Computed values

Hg3MgS2Te2 (R3m, No. 160) / DFT (r2SCAN) / density 6.618 g/cm³ / mean distance to the nearest neighbour 2.624 Å / lattice constant a 4.378 Å / lattice constant c 42.87 Å / mean distance from the Hg site to its 4 nearest neighbours 2.735 Å
rhombohedral aluminium carbide (R-3m, No. 166), under uniaxial strain of -1% in the [1-100] direction / DSH / theoretical smallest direct gap 3.056 eV
scandium sulfide Sc2S (P4/nmm, No. 129), +1.5% (100) biaxial strain / HISS (remark: without LO-TO splitting) / highest zone-center phonon frequency 333 cm⁻¹
Si2SnGe (Cc), -2% uniaxial strain along [001] / GFN1-xTB (tight binding) / energy relative to the unstrained cell 2.893 meV/atom / uniaxial stress, positive in tension -1.871 GPa
magnesium cadmium zinc telluride Mg2CdZnTe4 (I-42m, No. 121) / DFT (PBEsol) / hole mass (harmonic mean over directions) 0.277 m_e / shear modulus (Hill average) 14.37 GPa / Young's modulus (Hill average) 38.55 GPa / elastic constant C11 52.37 GPa / elastic constant C12 34.82 GPa
TiCdLiNaO4 (I-4, No. 82), +1.5% (001) biaxial strain / DFT (PBEsol) / theoretical band gap 2.82 eV
spinel copper(II) gallate / DFT (r2SCAN) / lowest optical phonon at the zone centre (negative if imaginary) -1435 cm⁻¹
wolframite-type nickel molybdate (P2/c, No. 13), +2% (010) biaxial strain / DFT (PBEsol) (remark: not the ground state) / net magnetic moment 0.33 μB per atom
Mg3PBrI2 (Pm, No. 6) / r2SCAN+SOC / formation energy -1.18 eV per atom
cadmium mercury telluride Cd3HgTe4 (P-4m2, No. 115) / DFT (PBEsol) / shear modulus (Hill average) 14.08 GPa / Young's modulus (Hill average) 37.97 GPa / elastic constant C11 64.83 GPa / elastic constant C12 24.75 GPa / elastic constant C13 36.03 GPa
tungsten dioxide (WO2) (Fm-3m, No. 225), +0.5% (001) biaxial strain / DFT (LDA) / density of states within about 0.2 eV of the Fermi level 1.341 states/eV per atom / mean Fermi velocity 2.153 10⁵ m/s / energy relative to the unstrained cell 0.086 meV/atom / mean in-plane stress, positive in tension 0.506 GPa
Ti-Pt-Cu compound TiPtCu2 (P4/mmm, No. 123), in the HfPtCu2 lattice / SCAN / net magnetic moment 0.26 μB per atom
Cu-Ir-Hg compound Cu2IrHg (P4/mmm, No. 123) / DFT (PBEsol) / elastic constant C13 167.8 GPa / elastic constant C33 206.1 GPa / elastic constant C44 98.19 GPa / Poisson's ratio (Hill average) 0.349 / longitudinal speed of sound in a polycrystal 4.226 km/s / transverse speed of sound in a polycrystal 2.035 km/s
ZnN2F2 (C2/m, No. 12), under 0.5 GPa pressure / SevenNet-l3i5+D3(BJ) (machine-learned potential) (remark: without LO-TO splitting) / highest zone-center phonon frequency 2427 cm⁻¹
PbHfGe2O8 (C2/m, No. 12) / DFT (PBEsol) / transverse speed of sound in a polycrystal 3.416 km/s / elastic Debye temperature 505.7 K
copper hafnium phosphide Cu2HfP2 (P-3m1, No. 164), under 2 GPa pressure / DFT (r2SCAN) / volume 15.0 Å³ per atom